{"formula": "As2MnO6", "sg": "P-31m", "case": "spins up-up-down", "xc": "PBEsol+SOC", "net magnetic moment [μB/atom]": 0.2}
{"formula": "Cr4InNiSe8", "sg": "F-43m", "case": "+1.5% uniaxial strain along [001]", "xc": "r2SCAN meta-GGA", "net magnetic moment [μB/atom]": 0.9}
{"formula": "FePd3Pt5", "sg": "Imm2", "case": "spins ferromagnetic", "xc": "r2SCAN meta-GGA", "net magnetic moment [μB/atom]": 0.7}
{"formula": "B2Mn", "sg": "P6/mmm", "xc": "rVV10+SOC", "net magnetic moment [μB/atom]": 0.0, "expt.": "saturation moment per atom 0.0833 μB (AlB2 type, bulk magnetic measurements)"}
{"formula": "MnNb3O6", "sg": "P6322", "xc": "HSE06 hybrid DFT", "net magnetic moment [μB/atom]": 0.5}
{"formula": "Ag5NiPt4", "sg": "Pmmm", "xc": "DFT-LDA", "net magnetic moment [μB/atom]": 0.0}
{"formula": "Ce3Te4", "sg": "I-43d", "xc": "DFT-LDA", "net magnetic moment [μB/atom]": 0.5}
{"formula": "Ta2Mn4FeIr", "sg": "Pm", "xc": "HSE06 hybrid DFT", "remark": "not the ground state", "net magnetic moment [μB/atom]": 1.8}
{"formula": "Ga5NiU", "sg": "P4/mmm", "xc": "GGA-PBEsol", "remark": "not the ground state; doubtful", "net magnetic moment [μB/atom]": 0.2}
{"formula": "PbCrF6", "sg": "R-3m", "xc": "rSCAN", "net magnetic moment [μB/atom]": 0.2}
{"formula": "CoCu3Ni4", "sg": "P2/m", "xc": "GGA-PBEsol", "net magnetic moment [μB/atom]": 0.4}
{"formula": "RbCrI3", "sg": "C2/m", "case": "spins alternating (001) planes", "xc": "HLE16", "net magnetic moment [μB/atom]": 0.0}